| formula | space group | system | method | remark | result |
|---|---|---|---|---|---|
| niobium selenide Nb5Se4 | I4/m, no. 87 | Bi_{Nb} defect (7-fold site), 1/15 substitution | SG4 | - | density of states within about 0.4 eV of the Fermi energy 0.545 states/eV per atom |
| Y7LuAsP3Te4 | C2, no. 5 | intermediate pair | r2SCAN | - | density of states within about 0.4 eV of the Fermi energy 0.344 states/eV per atom; pair interaction energy (negative = attractive) -0.010 eV |
| platinum copper sulfide Pt2CuS4 | P2/m, no. 10 | Pd_{Cu} defect, 1/4 substitution | rev-vdW-DF2 | doubtful: it includes the strain energy of another functional's geometry | energy of substitution 0.57 eV |
| sodium lanthanum iron oxide NaLa2FeO6 | R-3, no. 148 | Co_{Fe} defect, 1/4 substitution | HSE06 | - | energy of substitution 1.78 eV |
| intermetallic Co11Cu3 | P-6m2, no. 187 | - | MACE-MPA-0 (machine-learned potential) | - | Voigt–Reuss–Hill shear modulus 76.74 GPa; Young's modulus E in the Hill approximation 201.3 GPa; single-crystal elastic constant C11 301.2 GPa; single-crystal elastic constant C12 153.2 GPa; single-crystal elastic constant C13 91.22 GPa; single-crystal elastic constant C33 333.2 GPa |
| Ga3AlSeTe5 | Cm, no. 8 | - | HISS | - | calculated lowest direct band-gap energy E_dir 1.577 eV |
| SrPdCuGe2 | I-4m2 | (100) surface, 4.3 Å film | HSE12 | - | density of states within about 0.2 eV of the Fermi energy 0.326 states/eV per atom |
| intermetallic MgScGa | P31m, no. 157 | neutral V_{Sc} defect, 27-atom cell, chemical potentials of the pure elements | MACE-MPA-0 (machine-learned potential) | - | formation energy 2.37 eV |
| Mg15Bi | P-6m2 | neutral N interstitial, 32-atom cell, Bi-rich | mBEEF | doubtful: it includes the strain energy of another functional's geometry | formation energy -1.72 eV |
| RhPt | R-3m | - | PBEsol | - | density of states within about 0.2 eV of the Fermi energy 1.624 states/eV per atom; mean Fermi speed 3.928 10⁵ m/s |
| (110) intermetallic Ta2NbRu surface | Fm-3m, no. 225 | t_film = 13.5 Å | r2SCAN-L | - | density of states within about 0.2 eV of the Fermi energy 0.785 states/eV per atom |
| MgHg2ZnTe4 | R3m | (11-20) surface, 6.8 Å film | HSE06 | - | IP 5.59 eV |